Simulation summary

compound  symmetry  case  theory  γ_surf [J/m^2]  experiment
K  Im-3m  (111) surface, 7.6 Å film  PET-OMAD-S (machine-learned potential)  0.11  K (Im-3m): mean surface energy = 0.12 J/m²